- α-Al2O3 (R-3c), La on Al's site next to a vacancy of O, charge +1, spin 1/2, about C1 symmetry, nucleus: Al with 5 O at 1.74 to 1.98 Å, 3.86 Å from the atom with the most spin: PBEsol on HSE06 geometries (remark: the isotropic part lacks core polarization) isotropic ²⁷Al HFCC 34.3 MHz, axial part b of the aluminum-27 hyperfine interaction (A∥ = A_iso + 2b) 4.29 MHz
- AlN, vanadium replacing Al, charge 0, spin 1, about C3v symmetry, nucleus: Al with 4 N at 1.88 to 1.90 Å, 3.12 Å from the atom with the most spin, mean of 3 alike: PBEsol on HSE06 geometries (remark: the isotropic part lacks core polarization) isotropic ²⁷Al HFCC 4.84 MHz, axial part b of the aluminum-27 hyperfine interaction (A∥ = A_iso + 2b) 0.54 MHz